DFT results

When RuRhAl₂ (space group P4/mmm, tetragonal) is calculated with DFT (r2SCAN) (remark: doubtful: it includes the strain energy of another functional's geometry), the heat of formation is -0.96 eV/atom.
When Pt₃PdGe₄ (space group Pm, monoclinic) is calculated with LAK (remark: doubtful: it includes the strain energy of another functional's geometry), the heat of formation is -0.40 eV/atom.
When ReTaAs₃ (space group Cm, monoclinic) is calculated with SevenNet-l3i5 (machine-learned potential), the heat of formation is -0.28 eV/atom.
When AuO₂ (space group Fm3̄m, cubic) is calculated with DFT (r2SCAN) (remark: doubtful: it includes the strain energy of another functional's geometry), the heat of formation is 0.49 eV/atom.
We ran MACE-MPA-0 (machine-learned potential) on Hf₅CAs₄ (space group R3̄m, rhombohedral) and found that its heat of formation is -0.89 eV/atom.
We ran SCAN on TiAgGa₂ (space group Fm3̄m, cubic) (remark: doubtful: it includes the strain energy of another functional's geometry) and found that its heat of formation is -0.12 eV/atom.
When SnSi₁₁ (space group Cm, monoclinic) is calculated with DFT (PBE), the heat of formation is 0.05 eV/atom.
We ran BLYP+D3 on MgZn₅S₆ (space group P3m1, trigonal) and found that its heat of formation is -1.16 eV/atom.